Task: estimate the DFT-PBEsol result for rhombohedral Y6WO12 (space group R-3) (-2.4% uniaxial strain along [0001]).
Answer: min. optical phonon freq. at Γ (imag. as negative) 109.5 cm-1

Q: What does hybrid DFT (HSE06) give for tetragonal Al4SnSb2Te (space group I-42m)?
A: The calculated band gap Eg is 1.6 eV.

Q: What does PET-MAD-S 1.6 (machine-learned potential) give for trigonal B3PAsSb (space group P3m1) (-2.25% biaxial strain in the (0001) plane, other dimensions held)?
A: The min. optical phonon freq. at Γ (imag. as negative) is 100.8 cm-1.

Task: estimate the AM05 result for CsNa2P (space group Pmmn).
Answer: mean atomic volume 32 Å³/atom

Task: estimate the r²SCAN+D3(BJ)-ATM result for MgBe2ZnSe3S (space group Cm).
Answer: ΔHf -1.0 eV/atom

Task: estimate the WC result for tetragonal ScAl2N3 (space group I-4m2) (-1% uniaxial strain along [001]).
Answer: E_strain 0.461 meV per atom and uniaxial stress (+ tensile, − compressive) -1.246 GPa

Task: estimate the DFT (r2SCAN) result for tetragonal BaZn2GaGe (space group I-4m2).
Answer: bulk resistivity × MFP, c direction 27.46 10⁻¹⁶ Ω m²

Q: What does DFT-PBEsol give for LaTlS2 (space group R-3m) (remark: doubtful: two programs disagree under PBEsol)?
A: The electron effective mass m* is 1.07 m0.

Task: estimate the DFT (r2SCAN) result for trigonal Ga5AlP6 (space group P3m1).
Answer: unit-cell edge length a 3.858 Å, lattice constant c 18.90 Å, theoretical density 3.826 g cm⁻³ and average distance from each atom to its closest neighbor 2.361 Å

Task: estimate the MS2 result for IrGaS (space group Pmn21).
Answer: hole eff. mass (directional harmonic avg.) 0.329 m0

Task: estimate the rVV10 result for monoclinic TaGaSCl4 (space group C2).
Answer: ΔHf -1.3 eV/atom

Q: What does PET-OMat-S (machine-learned potential) give for orthorhombic MnZn5 (space group Cmmm) (remark: without LO-TO splitting)?
A: The highest-frequency Γ mode without LO–TO splitting is 213 cm-1.

Task: estimate the DFT (r2SCAN) result for monoclinic ordered ScIn0.5Al1.5Sb3 (space group Pm).
Answer: ΔHf -0.3 eV/atom

Q: What does DFT-PBEsol give for tetragonal BeAg2SiTe4 (space group I-42m)?
A: The Hill shear modulus is 18.17 GPa, the Hill-averaged Young's modulus is 48.88 GPa, the elastic tensor component C11 is 63.84 GPa, the elastic tensor component C12 is 44.80 GPa, the elastic tensor component C13 is 45.02 GPa and the elastic tensor component C33 is 78.31 GPa.

Task: estimate the DFT-PBEsol result for Rb2YBiTe4 (space group P2/m).
Answer: static εr 18

Q: What does DFT (LDA) give for tetragonal Ca3ZnN2O (space group P4/mmm) (remark: without LO-TO splitting)?
A: The highest-frequency Γ mode without LO–TO splitting is 707 cm-1.

Task: estimate the DFT (r2SCAN) result for BaSrAu2 (space group P4/mmm) (remark: doubtful).
Answer: average Fermi velocity 4.705 10⁵ m/s

Task: estimate the PET-OMat-S (machine-learned potential) result for KCaBr3 (space group Cmcm) (-0.75% biaxial strain in the (001) plane) (remark: without LO-TO splitting).
Answer: highest-frequency Γ mode without LO–TO splitting 204 cm-1

Task: estimate the DFT (r2SCAN) result for hexagonal Cd2MnS3 (space group P63mc) (+1% biaxial strain in the (11-20) plane) (remark: not the ground state; without LO-TO splitting).
Answer: highest-frequency Γ mode without LO–TO splitting 321 cm-1

Task: estimate the DFT (r2SCAN) result for GaAsS4 (space group I-4) (remark: doubtful).
Answer: hole eff. mass (directional harmonic avg.) 1.009 m0

Task: estimate the DFT (r2SCAN) result for tetragonal ordered Zr0.5Ti2.5Sn (space group I4/mmm).
Answer: mean atomic volume 19 Å³/atom

Task: estimate the DFT (r2SCAN) result for trigonal RbKPdC2 (space group P3m1).
Answer: ΔHf -0.1 eV/atom

Task: estimate the mBEEF result for orthorhombic ordered SrRu2SiAs0.5P0.5 (space group Amm2) (-2% uniaxial strain along [010]).
Answer: calculated band gap Eg 0.0 eV

Task: estimate the mBEEF result for hexagonal NbTiB4 (space group P6/mmm).
Answer: mean atomic volume 9 Å³/atom